DFT results

Mg$_{4}$Sb$_{2}$Te (No. 227) | PBE | net moment: 0.00 μB/atom
cesium cobalt oxide CsCoO$_{2}$ (No. 9) | r2SCAN | net moment: 0.00 μB/atom
CsThPS (Pnma) | r2SCAN | net moment: 0.00 μB/atom
CuMo$_{2}$Br$_{3}$Cl$_{4}$ (No. 11) | r2SCAN | net moment: 0.00 μB/atom
NaGeO(AsO$_{4}$) (No. 15) | r2SCANh | net moment: 0.00 μB/atom
potassium silver phosphide K$_{2}$AgP (No. 63) | PBE | net moment: 0.00 μB/atom
gallium iodide Ga$_{2}$I$_{3}$ (No. 14) | r2SCAN+rVV10 | net moment: 0.00 μB/atom
Rb2BeCo2S4 (P42/nnm) | r2SCAN | net moment: 0.00 μB/atom